First-principles data

HgCd5S3Te2Se (Pm) was studied in PBE+rVV10L (remark: doubtful: it includes the strain energy of another functional's geometry), where its energy of mixing from Cd5HgS3Te3 and Cd5HgS3Se3 in the Pm structure equals 2.311 meV/atom.